Simulation summary

Task: estimate the harmonic transition-state theory on RPBE//rev-vdW-DF2 result for the reaction Rh(EtCp)(chd)* → Rh(cyclo[C(CHCH3)CHCHCHCH])(chd)* + H* on Rh(111) precovered with 5.7 NH per nm² (1.57 nm² cell, chd: 1,3-cyclohexadiene) (remark: the barrier may be too high, as the path starts above the reactants' lowest state; may be too fast, as any rise to the separated fragments isn't counted; the reactant is unbound in this method, so this means little).
Answer: log10 of the forward rate constant in s⁻¹ (200 °C) -8.3, log10 of the forward rate constant in s⁻¹ (300 °C) -4.5 and log10 of the forward rate constant in s⁻¹ (400 °C) -1.9

Task: estimate the LAK on r2SCAN geometries result for an O atom (bonded to 3 In and 1 Zn; 2.86 Å from the defect) at an O vacancy with one H 2.8 Å away (charge -1; as H on metal; the missing O was bonded to 1 In, 1 Ga and 2 Zn; the metals nearest to the vacant site are Ga at 1.5 Å, In at 1.8 Å, Zn at 2.7 Å, Zn at 2.9 Å and Zn at 3.0 Å) in amorphous In-Ga-Zn oxide (In:Ga:Zn = 3:1:2) (remark: such values missed their lab check; a learned potential made the glass; it may ionize in a larger cell; metals trap two of the electrons, and in HSE06 such forms are almost never as stable as charge +1).
Answer: quadrupole coupling C_Q of ¹⁷O 2.19 MHz

Q: What does RPBE//r2SCAN+rVV10 give for the etch step (*Ge)2(*GeI)GeI + HI(g) → (*Ge)(*GeI)GeI2 + *GeH (HI breaking the Ge-Ge back bond) on I-terminated Ge(100)-(2×1) (one I per dimer atom) (1.28 nm² slab model) (remark: r2SCAN+rVV10 missed its lab check on barriers; a higher saddle may lie on the way; a lower path may exist)?
A: The activation barrier (from the adsorbed state) is 2.88 eV, the transition-state energy (relative to the separated reactants) is 3.00 eV, the reverse barrier is 1.03 eV and the overall barrier (largest rise from any state to a later one) is 3.00 eV.

Task: estimate the optB88-vdW on rev-vdW-DF2 geometries result for an ordered monolayer of the thiol C6HF5S (R-SH → RS* + ½ H2, R = pentafluorophenyl) on bare Al(111) substrate (coverage 3.63 molecules nm⁻², 2 per surface cell) (remark: not checked against measurements; noisy by about 0.05 eV).
Answer: work function of the uncoated surface 4.24 eV

Q: What does HSE06 give for a complex of a Zr atom occupying a Si lattice site and a K interstitial in α-quartz silica (charge 0, spin 1/2, about C1 symmetry, nucleus: O with 1 Si at 1.58 Å and 1 Zr at 2.00 Å, 2.0 Å from the atom with the most spin) (remark: this charge is never the stable one)?
A: The net p spin on the atom (in its PAW sphere) is 0.002 electrons.

Task: estimate the r2SCAN result for a Cl atom occupying a S lattice site in 2H-molybdenum disulfide [P6<sub>3</sub>/mmc] (M<sub>tot</sub> = 0 μ_B at q = +1, M<sub>tot</sub> = 1 μ_B at q = 0) (remark: such energies were too low in their lab check).
Answer: vertical photoionization energy (electron release from charge 0) 0.52 eV and vertical emission energy if radiative (hole capture at charge 0) 0.47 eV

Task: estimate the harmonic transition-state theory on RPBE//rev-vdW-DF2 result for the reaction Ni(EtCp)2* → Ni(cyclo[C(CHCH3)CHCHCHCH])(EtCp)* + H* on Al/Ni-terminated NiAl(110) precovered with 2.4 (EtCp) per nm² (lateral cell area: 1.64 nm²) (remark: the barrier may be too high, as the path starts above the reactants' lowest state; the layer rearranges into a higher form than its reference, and a lower one may exist; the search may have missed a lower arrangement of the layer; may be too fast, as any rise to the separated fragments isn't counted; the reactant is unbound in this method, so this means little).
Answer: log10 of the forward rate constant in s⁻¹ (200 °C) -15.2, log10 of the forward rate constant in s⁻¹ (300 °C) -10.4 and log10 of the forward rate constant in s⁻¹ (400 °C) -7.0

Q: What does rev-vdW-DF2//r2SCAN+rVV10 give for the removal of one surface atom as TiF4(g) on fluorinated anatase TiO2(001), with 4.7 terminal F per nm², after replacing 3.1 O per nm² by 2 F each (1.28 nm² cell) (remark: not checked against measurements; a rebuilt layer, which a real surface needn't reach; an upper bound)?
A: The removal energy (at the easiest site found, with any ligands taken from the surface) is 3.00 eV.

Q: What does optB88-vdW//rev-vdW-DF2 give for SiH<sub>3</sub>CH<sub>3</sub>* → SiH<sub>2</sub>CH<sub>3</sub>* + H* on O-precovered, Si-terminated Mo<sub>3</sub>Si(110) (17.0 O/nm²) (lateral cell area: 1.35 nm²) (remark: the same calculation in rev-vdW-DF2 missed its lab check on clean surfaces' barriers; the layer has a lower arrangement that the search missed; the surface itself rearranges; counts from the reactant's rearranged layer; the top may be too high, as its layer is in a higher form than the reactant's; the search may have missed a lower arrangement of the layer; may include a further rebuilding of the surface)?
A: The energy of the transition state relative to the gas-phase reactant is 0.17 eV.

Task: estimate the ωB97M(2) with measured sublimation enthalpies result for the reaction Ir(MeCp)(chd)(g) + 27/2 O2(g) → Ir(s) + 12 CO2(g) + 9/2 H2(g) + 3 H2O(g) (chd: 1,3-cyclohexadiene) (remark: the same calculation in ωB97M-V missed its lab check).
Answer: reaction enthalpy at 298 K -56.91 eV

Q: What does LAK ΔSCF on r2SCAN geometries give for an O atom (bonded to 1 Al at 1.71 Å and 2 Zr at 1.99 to 2.74 Å; bonded to the added Al; 2.1 Å into the monoclinic ZrO2(010) from the electrode's outer plane) at Al on Ti's site (1.0 Å outside the electrode's outer plane) in a stack of TiN(001)/m-ZrO<sub>2</sub>(010)/TiN(001) (+5.5 O/nm²) (remark: atoms' shifts narrowly missed their lab check; one small model of the interface; atoms move off their sites)?
A: The core-level O 1s binding-energy shift (relative to the same atom without the defect) is 0.60 eV.

Q: What does LAK on r2SCAN geometries give for an O atom (bonded to 2 In and 2 Ga; 3.29 Å from the defect) at an O vacancy with one H 3.2 Å away (charge -1; as H on metal; the missing O was bonded to 3 In and 1 Ga; the metals nearest to the vacant site are Ga at 1.7 Å, In at 1.8 Å, In at 2.5 Å, Ga at 3.6 Å and Ga at 3.7 Å) in amorphous In-Ga oxide (In:Ga = 1:1) (remark: such values missed their lab check; a learned potential made the glass; metals trap two of the electrons, and in HSE06 such forms are almost never as stable as charge +1)?
A: The quadrupole coupling C_Q of ¹⁷O is 2.30 MHz.

Task: estimate the r2SCAN+rVV10 result for initially bare monoclinic WO3(001), after replacing 1.8 O per nm² by S (1.08 nm² cell).
Answer: mean Bader charge before the modification (surface W bonded to 1 S of the added atoms) 3.12 e, mean Bader charge after the modification (surface W bonded to 1 S of the added atoms) 2.80 e, mean length of the intact back bonds to O before the modification (surface W bonded to 1 S of the added atoms) 2.007 Å and mean length of the intact back bonds to O after the modification (surface W bonded to 1 S of the added atoms) 2.008 Å

Q: What does transition-state theory on r2SCAN+rVV10 give for the reaction As (adatom) + P (top layer) → As (top layer) + P (adatom) (an adatom's exchange into the top layer) on clean GaP(110) (1.25 nm² cell) (remark: not checked against measurements)?
A: The log10 of the rate constant of crossing the barrier in s⁻¹ (400 °C) is 6.1, the log10 of the rate constant of crossing the barrier in s⁻¹ (550 °C) is 7.3 and the log10 of the rate constant of crossing the barrier in s⁻¹ (700 °C) is 8.1.

Q: What does r2SCAN+rVV10 give for a gain peak (mostly the antisymmetric C-H stretch of CH3 bonded to N; the higher in wavenumber of 2 such) in the infrared difference spectrum (after less before, reacting groups only, field normal to the surface, 20 cm-1 line width) of the step Hf(NMe2)4 → Hf(NMe2)3* + NMe2* on Ru(0001), with a quarter layer of O in hcp hollows (2×2) (1.0 nm² cell) (remark: such values missed their lab check in r2SCAN+rVV10; the product may have lower forms)?
A: The harmonic wavenumber is 3076 cm-1.

Task: estimate the HSE06 (relaxed in HSE06) result for Cl at an interstitial site in amorphous In-Ga-Zn oxide (In:Ga:Zn = 3:2:1 at. ratio) (site mean, E<sub>F</sub> set to the CBM, μ = ½E(Cl<sub>2</sub>)) (remark: a learned potential made the glass; not checked against measurements).
Answer: formation energy (charge -1) -0.58 eV

Q: What does r2SCAN give for Cu on the Si sublattice at the Σ3 (111)[1-10] symmetric tilt GB of CaF2-type NiSi<sub>2</sub> (preferred segregation site, areal solute density 1/0.88 nm⁻²)?
A: The shortest Cu-Ni distance from the solute is 2.40 Å, the shortest Cu-Si distance from the solute is 2.52 Å, the Bader charge of the Cu solute is 0.08 e and the Voronoi volume of the Cu solute is 13.8 Å³.

Q: What does LAK on r2SCAN geometries give for a Zn atom (bonded to 4 O; 3.76 Å from the defect) at an O vacancy (charge 0; the missing O was bonded to 4 Zn; nearest metals Zn at 1.6 Å, Zn at 1.8 Å, Zn at 1.9 Å, Zn at 2.1 Å and Zn at 3.5 Å) in a-In-Zn-O (cation ratio In:Zn = 1:3) (remark: such values missed their lab check; a learned potential made the glass; the sign means little, as η is near 1)?
A: The quadrupole coupling C_Q of ⁶⁷Zn is 20.4 MHz.

Q: What does HSE06 on r2SCAN geometries give for the N primary knock-on atom (PKA) in disilicon dinitride oxide (sinoite structure, c < b < a, PKA bonded to 3 Si, 200-atom supercell, 0 K, recoil along [-0.82 0.89 1], 38° from the direction to a bonded neighbor, impact parameter 1.0 Å with the O atom 2.5 Å ahead, single trajectory, PKA energy 20.6 eV) (remark: not checked against measurements)?
A: The potential energy over the perfect crystal's (at the trajectory's highest frame) is 17.49 eV.

Task: estimate the LAK on r2SCAN geometries result for a Zn atom (bonded to 4 O at 1.93 to 2.08 Å) in a-Ga-Zn-O (cation ratio Ga:Zn = 1:5) (quenched structure 7, no defects) (remark: such values missed their lab check; a learned potential made the glass).
Answer: quadrupole coupling C_Q of ⁶⁷Zn 29.1 MHz

Q: What does PBEsol ΔSCF on r2SCAN+rVV10 geometries give for a Si atom (bonded to 2 H and 2 N, and to O of the surface) of intact adsorbed SiH2(NMe2)2 on bare α-Al2O3(0001) (coverage 0.73 per nm²) (remark: its lab check passed, but had no case like this; partly dissociated, with a bond stretched by over 18%; a bond of the surface opens)?
A: The core-level Si 2p3/2 binding energy (from the vacuum level of the adsorbate-free surface, calibrated to one measured line) is 106.47 eV.

Task: estimate the r2SCAN result for interstitial H in amorphous In-La oxide (In:La = 5:1) (charge +1, as a hydroxyl whose O is bonded to In at 2.21 Å, In at 2.30 Å, In at 2.42 Å, with the next O 2.23 Å from H) (remark: a learned potential made the glass; this method's wavenumbers just missed their lab check).
Answer: harmonic O-H stretch wavenumber 3610 cm-1, O-H bond length 0.974 Å and Bader charge of H 0.57 e

Task: estimate the r2SCAN+rVV10 result for the band of the O-H stretch of OH bonded to three Mo (one mode per cell) at the reacting site after the step H2O → OH* + H* (H2O dissociates at a bond to H) on Mo(110), with half a layer of O in threefold hollows (2×1) (1.1 nm² cell) (remark: the product may have lower forms).
Answer: mean length of the stretching bonds 0.969 Å and Cartesian force constant between the bond's two atoms (along the bond) 46.5 eV/Å²

Task: estimate the PBEsol result for HfO<sub>2</sub> (polar orthorhombic, No. 29) doped with Ca and Ta on 3.12% and 6.25% of the cation sites respectively (zero stress, one Hf<sub>29</sub>Ta<sub>2</sub>CaO<sub>64</sub> special quasirandom structure (SQS)).
Answer: mean static permittivity (at fixed strain) 22.8, static permittivity along the long axis a (at fixed strain) 20.5, static permittivity along b (at fixed strain) 25.5 and static permittivity along the polar axis c (at fixed strain) 22.6

Task: estimate the r2SCAN+rVV10 result for rock salt ZnO with S on 4.17% of the anion sites (unstrained Zn<sub>48</sub>O<sub>46</sub>S<sub>2</sub> supercell) (remark: the same calculation in HSE06 missed its lab check).
Answer: theoretical band gap (counting any defect levels) 1.52 eV

Q: What does PBEsol on r2SCAN geometries give for vacancy-mediated migration of K in niobium carbide [Fm-3m] (substituting for Nb, as a complex with a vacant Nb site) (remark: not checked against measurements; the ideal crystal is unstable in this method; may not be converged with the cell's size; the host rearranges differently round the pair and the lone vacancy)?
A: The solute-vacancy binding energy (positive if they attract) is 1.10 eV.

Task: estimate the DD-RSH-CAM result for a Pd atom occupying a Zn lattice site in zinc selenide (remark: less sure for a partly filled d or f shell).
Answer: transition level above valence band (+1/0) 0.46 eV, transition level below conduction band (+1/0) 2.62 eV, transition level above valence band (0/-1) 1.57 eV and transition level below conduction band (0/-1) 1.52 eV

Task: estimate the ωB97M-V/SMD//B3LYP-D4 result for the intermediate in the aqueous cleavage of the Sc-O bond of Sc(OH)<sub>2</sub>(H<sub>2</sub>O)-OSc(OH)<sub>2</sub>(H<sub>2</sub>O) (a cluster model of Sc<sub>2</sub>O<sub>3</sub>) by HF with H<sub>3</sub>O⁺ (3 further explicit waters, etchant at 1 mol/L, its parts already together, a path on which the metal first binds the new group; at this point: with the bond whole and a new group other than water on the metal).
Answer: Sc-O Wiberg bond order (bond to the leaving group) 0.40

Task: estimate the r2SCAN+rVV10 result for a surface Pt atom (bonded to H and 9 Pt, and to Si of the adsorbate; 0.2 Å above the adsorbate-free surface's top heavy atom; one of 6 alike) beside reacted trisilylamine (split into H3NSi3 (on Pt) and 6 × H (on Pt)) on adsorbate-free Pt(111) (areal coverage of 0.94 per square nanometer) (remark: other products may be lower).
Answer: bond length Pt-H 1.76 Å, shortest bond length Pt-Pt 2.75 Å, longest bond length Pt-Pt 2.97 Å and bond length Pt-Si (to the adsorbate) 2.30 Å

Q: What does LAK on r2SCAN geometries give for an O atom (bonded to 2 In, 1 Ga and 1 Zn at 1.93 to 2.19 Å) in amorphous oxide with a metal composition of In:Ga:Zn = 2:3:1 (quenched structure 3, no defects) (remark: such values missed their lab check; a learned potential made the glass)?
A: The quadrupole coupling C_Q of ¹⁷O is -2.60 MHz.

Task: estimate the rev-vdW-DF2 result for an ordered monolayer of the amine C10H6F17N (R-NH2 → RNH2*, R = 1H,1H,2H,2H-perfluorodecyl) on bare Cu(110) substrate (coverage 3.19 molecules nm⁻², 2 per surface cell).
Answer: number of gauche bonds in the tails 0 per cell, mean number of bonds to the surface 1 per molecule and mean bond length from the molecule's N to the surface's Cu 2.10 Å

Task: estimate the r2SCAN+rVV10 result for a 6-atom Re cluster on Si(111), with one CH3 on each top Si atom (lowest form found, unreacted with the surface) (remark: this method missed its lab check).
Answer: energy per atom relative to the bulk metal 3.69 eV and binding energy per atom against free atoms (positive if bound) 4.27 eV